Crystal, Space group, Theory, "Height above the crystal of the lowest other structure that a search finds, as a learned potential alone relaxes both [meV per atom]"
Cs2NaLiF4, Amm2, a learned potential, -48